DFT results

interstitial O in amorphous InGaZnO4 of low density (5.24 g/cm³), at a site where it rests at charge 0 as a peroxide ion, with O bonded to Ga at 1.94 Å, Ga at 1.97 Å, and O bonded to Zn at 1.97 Å, In at 2.34 Å; DFT-HSE06 (remark: a learned potential made the glass; not checked against measurements, and a related check on crystals missed; a single hole may be bound too weakly; one site in one model; includes a lasting rearrangement of the glass); transition level ε(0/-) measured down from the CBM: 0.76 eV; transition level ε(-/2-) measured down from the CBM: 1.01 eV; transition level ε(0/-) measured from the VBM: 1.90 eV; transition level ε(-/2-) measured from the VBM: 1.65 eV